Formula	Space group	Functional	Valence-band separation E<sub>v1</sub> − E<sub>v2</sub> [eV]
BrCl<sub>5</sub>Cs<sub>2</sub>Pb<sub>2</sub>	Amm2	r2SCAN+rVV10	1.25
Ac<sub>2</sub>Br<sub>2</sub>CdN<sub>2</sub>	C2/m	r2SCAN+rVV10	0.00
Cl<sub>2</sub>F<sub>7</sub>Rb	P-1	DFT-r2SCAN	0.00
Na<sub>2</sub>NiO<sub>6</sub>Te	P-31c	r2SCAN+U	0.00
O<sub>6</sub>TeTl<sub>6</sub>	R-3	DFT-r2SCAN	0.00
Cs<sub>2</sub>SnZn	Cmcm	DFT-r2SCAN	0.50
roterbärite (BiCuPdSe<sub>3</sub>)	-	DFT-r2SCAN	0.00
Cd<sub>4</sub>KP<sub>3</sub>	R-3m	DFT-r2SCAN	0.00
BrHoMoO<sub>4</sub>	P-1	DFT-r2SCAN	0.54
KSbSr	P4/nmm	r2SCAN+rVV10	0.00
Rb6OTe2	P-3m1	r2SCAN+rVV10	0.00
CeTe<sub>4</sub>Tl<sub>4</sub>	C2/m	r2SCAN+rVV10	0.19
ILa<sub>2</sub>O<sub>8</sub>Tl	C2/m	DFT-r2SCAN	0.27
Ge<sub>2</sub>K<sub>3</sub>Nb<sub>3</sub>O<sub>13</sub>	P-62m	DFT-r2SCAN	0.00
Li<sub>3</sub>S<sub>8</sub>Sc<sub>3</sub>Si	R-3m	DFT-r2SCAN	0.00
NaSmS2	R-3m	DFT-r2SCAN	0.00
CsGaCr2O8	C2/m	DFT-r2SCAN	0.20
LaP<sub>2</sub>S<sub>6</sub>Tl	P2<sub>1</sub>/c	r2SCAN+rVV10	0.00
Mg<sub>6</sub>SSe<sub>5</sub>	C2/m	DFT-r2SCAN	0.00
Ga<sub>2</sub>Na<sub>3</sub>O<sub>6</sub>Rh	C2/m	DFT-r2SCAN	0.01
F<sub>6</sub>Fr<sub>2</sub>Pt	P-3m1	DFT-r2SCAN	0.00
DyMo<sub>2</sub>O<sub>9</sub>Sb	C2/c	DFT-r2SCAN	0.00
Ba<sub>3</sub>PoSe<sub>2</sub>	P-3m1	r2SCAN+rVV10	0.00
AlIn<sub>2</sub>Se<sub>6</sub>Y	C2/c	r2SCAN+rVV10	0.23
Br<sub>6</sub>CsHoIn<sub>2</sub>	R3	r2SCAN+rVV10	0.55
K2LaPmTe4	P2/m	r2SCAN+rVV10	0.00
AsAuKRb	Ama2	r2SCAN+rVV10	0.58
Sc3SBr4Cl3	P3m1	r2SCAN+rVV10	0.00
O<sub>12</sub>Sb<sub>5</sub>Sm<sub>3</sub>	I-43m	DFT-r2SCAN	0.00
BiBr<sub>2</sub>LaO<sub>2</sub>	P4mm	r2SCAN+rVV10	0.34
Na<sub>2</sub>O<sub>4</sub>RbSb	I-42m	DFT-r2SCAN	0.00
MgH<sub>4</sub>C<sub>4</sub>O<sub>6</sub>	I222	DFT-r2SCAN	0.16